MACE-MPA-0 (machine-learned potential) predicts that In2SbAs (space group P-4m2) (+1.5% uniaxial strain along [001]) has a volume per atom of 32.9 Å3/atom.

PET-OMat-S (machine-learned potential) predicts that Pt3NiAl4 (space group R3) (-1.5% uniaxial strain along [11-20]) has a volume per atom of 14.2 Å3/atom.